DFT results

CuGeF6 (P-1) was studied in DFT (r2SCAN), where its magnetic moment equals 0.1 μB/atom. CaCrCl6 (R-3, rhombohedral) was studied in DFT (r2SCAN), where its magnetic moment equals 0.2 μB/atom. Within DFT (PBEsol), MgCr5Se8 (F-43m, cubic) is found to have a magnetic moment of 1.1 μB/atom. Within HISS, FeCo3 (P4/mmm, tetragonal) (on the lattice of FeRu3) is found to have a magnetic moment of 1.3 μB/atom. Within WC, wolframite-type NiWO4 (+4.5% uniaxial strain along [010]) is found to have a magnetic moment of 0.3 μB/atom. CsVI6 (F-43m) was studied in DFT (r2SCAN), where its magnetic moment equals 0.0 μB/atom. La3CoAlS7 (P63, hexagonal) (spins ferromagnetic) was studied in DFT (PBEsol), where its magnetic moment equals 0.1 μB/atom. Within DFT (LDA), FeRh2S4 (P-1) (+2% uniaxial strain along [001]) is found to have a magnetic moment of 0.0 μB/atom.